DFT results

Formula & Case & Method & Remark & E(adsorbed products) − E(separated reactants) [eV] \\
\hline
pristine Mo(110) & reaction H2 → H* + H*, surface cell area 1.12 nm² & rev-vdW-DF2//r2SCAN+rVV10 & not checked against measurements & -1.41 \\
bare Ru(0001) & reaction Ru(tmm)(CO)3 → Ru(tmm)(CO)3* (between the inhibitors; Ru(tmm)(CO)3 = tricarbonyl(trimethylenemethane)ruthenium) at a full inhibitor layer of trimethylamine (bound by NMe3 → C3H8N* + ½ H2; 3.2 per nm²), less one molecule per cell,, 1.57 nm² cell & rev-vdW-DF2//r2SCAN+rVV10 & not checked against measurements; other bonds change too & -2.81 \\